Task: estimate the HSE06 on r2SCAN geometries result for an O atom (bonded to 3 Ga and 1 Zn; 2.39 Å from the defect) at an O vacancy holding one H (charge +1; as H on metal; the missing O was bonded to 3 Ga; nearest metals Ga at 1.7 Å, Ga at 2.7 Å, Ga at 2.8 Å, Ga at 3.1 Å and Ga at 3.4 Å) in a-GaZnO (Ga:Zn = 5:1) (remark: such values missed their lab check; a learned potential made the glass).
Answer: nuclear quadrupole coupling constant C_Q of ¹⁷O 4.71 MHz

Q: What does r2SCAN meta-GGA give for vacancy-assisted Zr migration in Ni2Al3 in P-3m1 (on Al's site, paired with a vacancy of Al) (remark: not checked against measurements; the host rearranges differently round the pair and the lone vacancy; in the lowest pair an atom of Ni has filled the Al vacancy and left its own site empty)?
A: The solute–vacancy binding enthalpy at 0 K (positive when the pair is bound) is 0.97 eV.

Task: estimate the RPBE result for a N adatom on Nb(110) (remark: not checked against measurements).
Answer: adsorption energy relative to the free atom (negative = bound) -7.257 eV

Q: What does LC-ωPBE-D3(BJ)/SMD//B3LYP-D4 give for the aqueous oxidation of the Ge-Si bond of Ge(OH)2-Si on an edge of a ten-atom cage cut from silicon and capped with H, as on a (100) face, with Si elsewhere (a cluster model of SiGe) by HO2⁻ (3 further explicit waters, etchant at 1 mol/L, multistep oxidation) (remark: this method missed its lab check)?
A: The free energy of the pre-reaction complex with respect to the isolated reactants at 25 °C is 1.2 kJ/mol, the free energy of the Si–O bond-forming transition state TS1 relative to the isolated reactants at 25 °C is 30.9 kJ/mol, the Gibbs free energy of the intermediate (bond intact) relative to the separated reactants at 25 °C is 8.6 kJ/mol, the Gibbs energy of the second transition state relative to the separated reactants (Ge-O forms, Ge-Si breaks and O-O breaks, 25 °C) is 57.1 kJ/mol and the Gibbs free energy change from the separated reactants to the product complex at 25 °C is -418.0 kJ/mol.